DFT results

PET-MAD-S 1.6 (machine-learned potential) predicts that the neutral point defect V<sub>S</sub> (site 3 of 5) in monoclinic ordered Cd<sub>0.2</sub>Hg<sub>0.6</sub>Zn<sub>0.2</sub>S (space group Cm) (30-atom supercell, referenced to the pure elements) has a defect formation energy of 1.28 eV.
DFT-LDA gives the neutral point defect V<sub>Be</sub> (10-fold site) in rhombohedral Be<sub>17</sub>Zr<sub>2</sub> (space group R-3m) (supercell size: 38 atoms, chemical potential limit: Be-rich) (remark: doubtful: it includes the strain energy of another functional's geometry) a defect formation energy of 2.11 eV.
r2SCAN+D3(BJ) predicts that the neutral point defect V<sub>Sc</sub> (site 3 of 3) in monoclinic Mg<sub>2</sub>Sc<sub>3</sub>GaO<sub>8</sub> (space group Cm) (28-atom supercell, referenced to the pure elements) (remark: doubtful: it includes the strain energy of another functional's geometry) has a defect formation energy of 14.53 eV.
r2SCAN+D3(BJ)-ATM predicts that a neutral P vacancy (7-fold site) in Mg3Cu2Zn2P4 (space group P-3m1) (33-atom cell, from the pure elements) has a defect formation energy of 2.59 eV.
PET-OMAD-S (machine-learned potential) gives the neutral point defect V<sub>W</sub> (site 3 of 4) in trigonal Ti<sub>2</sub>W<sub>4</sub>CN<sub>5</sub> (space group P3m1) (48-atom supercell, referenced to the pure elements) a defect formation energy of -0.32 eV.
HSE06 hybrid DFT predicts that a neutral In vacancy (site 3 of 4) in In4Ga3As7 (space group P1) (28-atom cell, from the pure elements) (remark: doubtful: it includes the strain energy of another functional's geometry) has a defect formation energy of 4.09 eV.
revTPSS gives a neutral H interstitial in Mg14YSn (space group P-6m2) (32-atom cell, from the pure elements) (remark: doubtful: it includes the strain energy of another functional's geometry) a defect formation energy of -0.43 eV.
r2SCAN meta-GGA predicts that the neutral point defect V<sub>Mg</sub> (site 1 of 3) in rhombohedral Mg<sub>5</sub>Ta<sub>3</sub>N<sub>8</sub> (space group R-3m) (32-atom supercell, referenced to the pure elements) has a defect formation energy of 3.44 eV.